With HSE06, we obtain for tetragonal Sc₅NiAg₄ in #123 (remark: without LO-TO splitting) an ω_max(Γ) of 235 1/cm.

With TPSSh, we obtain for monoclinic C₈H₈Br₄ in #14 (+2.25% biaxial strain in the (001) plane, other dimensions held) a theoretical direct band gap of 4.378 eV.

Calculations on cubic Rb₂MgHgF₆ in #225 with LDA yield a compression modulus of 78 GPa.

Calculations on monoclinic Ag₄CuNiSn₂ in #6 (+0.5% uniaxial strain along [100]) with BLYP (remark: doubtful: it relaxed to a cell whose proportions differ from the given one's by over 8%) yield a volume per atom of 19.4 Å³/atom.

With r²SCAN+D4, we obtain for triclinic C₁₈H₄F₄N₄Se₄ in #2 (remark: doubtful) an average electron effective mass of 2.09 m₀.

Calculations on orthorhombic Zr₂Ag₂In₃Sn in #69 with HSE06 yield a D(E) averaged from about 0.2 eV below to about 0.2 eV above E_F of 0.289 states/eV per atom.

Calculations on rhombohedral Mg₃SnSeTe₃ in #160 with MACE-MPA-0 (machine-learned potential) yield a compression modulus of 42 GPa.

Calculations on orthorhombic CdPb₄SeTe₄ in #44 with r2SCAN yield a density ρ of 7.564 g/cm^3, a mean NN distance of 2.984 Å, a length of lattice vector a of 4.575 Å, a b-axis length of 31.33 Å, a unit-cell parameter c of 4.689 Å and an average distance from the Pb site to its 4 nearest neighbors of 3.183 Å.

Calculations on MgCd3O4 in Pmmm (-1.5% biaxial strain in the (001) plane) with HSE06 yield a distance from Cd to its farthest first-shell neighbor of 2.439 Å and a strain perpendicular to the (001) plane of 1.403 %.

Calculations on BaPd2Sb2 in I4/mmm with PBEsol yield an E_f of -0.80 eV atom⁻¹.

With Stillinger-Weber (force field), we obtain for CdHgZnSe3 in P3m1 a volume per atom of 26.0 Å³/atom.

Calculations on tetragonal RhNi₂Cu₂Al₅ in #99 (+1% biaxial strain in the (001) plane) with r2SCAN (remark: doubtful) yield an E(ε) − E(0) of 1.309 meV per atom.

Calculations on monoclinic In₂SeS in #10 with HLE16 yield a hole effective mass (harmonic mean over directions) of 0.515 m₀.

With r2SCAN, we obtain for trigonal RuCo₂NiAl₂ in #156 a net spin moment of 0.42 Bohr magnetons per atom.

With PET-MAD-S 1.6 (machine-learned potential), we obtain for monoclinic NbAu₆Ag in #12 (-3.6% uniaxial strain along [001], other dimensions held) an E(ε) − E(0) of 11.14 meV per atom and an axial stress under uniaxial loading (tensile positive) of -5.779 GPa.

With r²SCAN+rVV10, we obtain for monoclinic Nb₂CoAl₄ in #8 (spins alternating (001) planes) a D(E) averaged from about 0.4 eV below to about 0.4 eV above E_F of 0.413 states/eV per atom and a highest spin magnetic moment among all atomic sites of 1.499 μ_B.

Calculations on orthorhombic NbGe in #71 (-0.75% uniaxial strain along [100]) with PBEsol yield a theoretical electronic band gap of 0.00 eV.

When SnSe2 (CdI2 type (C6), P-3m1) is measured, the smallest direct gap is 1.62 eV (direct transition, optical absorption). Calculations on monoclinic SnSe₂ in #15 with r²SCAN0 yield a theoretical direct band gap of 1.707 eV.

With LDA, we obtain for tetragonal AlW₈ in #139 a D(E) averaged from about 0.2 eV below to about 0.2 eV above E_F of 0.519 states/eV per atom.

Calculations on trigonal Cs₂RuF₆ in #164 with LDA yield a highest spin magnetic moment among all atomic sites of 1.501 μ_B.

With rev-vdW-DF2, we obtain for trigonal InGa₂N₂Sb in #156 a volume per atom of 18.6 Å³/atom.

Calculations on orthorhombic MgTiCdGa in #47 with PBEsol yield an E_f of -0.21 eV atom⁻¹.

Calculations on cubic W₃Ir in #223 with vdW-DF3-opt2 yield a D(E) averaged from about 0.2 eV below to about 0.2 eV above E_F of 0.985 states/eV per atom.

Calculations on rhombohedral Ag₃TiF₇ in #160 with LDA yield a volume per atom of 12.4 Å³/atom.

Calculations on hexagonal WNb₂S₆ in #187 (at 2 GPa) with rev-vdW-DF2 yield a volume per atom of 18.4 Å³/atom.

Calculations on hexagonal ScTiNi₄Al₂ in #187 with HSE06 yield a volume per atom of 13.7 Å³/atom.

Experiment gives SrZrO3 (I4/mcm) a = 5.85, c = 8.295 Å (tetragonal, high-temperature form, above 900 C) and a density of 5.3 g/cm³ (tetragonal perovskite, 1173 K, theoretical density). With r2SCAN, we obtain for tetragonal SrZrO3 in I4/mcm a length of lattice vector a of 5.777 Å, a unit-cell parameter c of 8.365 Å, a density ρ of 5.397 g/cm^3, a mean NN distance of 2.198 Å, a minimum first-shell distance around Zr of 2.091 Å and a distance from Zr to its farthest first-shell neighbor of 2.096 Å.

Calculations on triclinic C₁₃H₁₇F₂N₅O₂Pt in #2 with r²SCAN+D3(BJ) yield a hole effective mass (harmonic mean over directions) of 0.924 m₀, a shear modulus (VRH average) of 5.21 GPa, an aggregate Young's modulus Y (VRH) of 13.76 GPa and a Hill-averaged Poisson ratio of 0.321.

Calculations on rhombohedral MnFe₃Si₄ in #146 (-0.8% biaxial strain in the (0001) plane) with PBEsol yield a strain perpendicular to the (0001) plane of 0.461 %.

Calculations on KInBr3 in R3 with PET-MAD-S 1.6+D3(BJ) (machine-learned potential) yield a compression modulus of 18 GPa.

Calculations on triclinic PbSnTe₂ in #2 (P-1 order) with HSE06 yield a theoretical electronic band gap of 0.52 eV.

With PBEsol, we obtain for tetragonal MnFeCoNi in #119 (at 12 GPa) a length of lattice vector a of 3.402 Å, a unit-cell parameter c of 6.839 Å, a density ρ of 9.581 g/cm^3, a mean NN distance of 2.406 Å, a minimum first-shell distance around Mn of 2.406 Å and a distance from Mn to its farthest first-shell neighbor of 2.412 Å.